a mean-field microkinetic model on rev-vdW-DF2 (worse than guessing on published processes) run on two-step (AB) thermal ALD of Rh on single-crystal Rh(111), A = RhF6, B = HCHO, doses: 10 Pa for 2 s then 100 Pa for 10 s, with 5 s purges (remark: this model missed its lab check; saturation is unsure, as dense layers rebuild the surface; rests on which adsorbates are assumed to crowd each other; the precursor may go on decomposing, so the real window may end far lower; the film may be impure; by-products leave only because the model's crowding weakens their binding; the window has gaps) finished: upper temperature limit of the ALD window (scanned from 50 to 400 °C) = 400 °C
a mean-field microkinetic model on optB88-vdW//rev-vdW-DF2 (worse than guessing on published processes) run on thermal atomic layer deposition of Ir by sequential exposure of Ir(111) to (η⁵-C₅H₄Et)Ir(η⁴-1,3-C₆H₈) and H2O2, doses: 10 Pa for 2 s then 100 Pa for 10 s, with 5 s purges, chd: 1,3-cyclohexadiene (remark: this model missed its lab check; the model has no sink for the precursor's carbon, so any that stays limits growth; no sign that the precursor is stable; near this end, the outcome rests on a by-product's vapour pressure, which is very unsure) finished: upper temperature limit of the ALD window (scanned from 50 to 400 °C) = 375 °C